{"compound": "monolayer h-BN under 3% of biaxial tension", "method": "HSE06+D3(BJ)//r2SCAN+rVV10", "remark": "a thin slab's edges, which may be those of its other face", "valence band maximum relative to the vacuum level [eV]": -6.68, "conduction band minimum relative to the vacuum level [eV]": -0.94}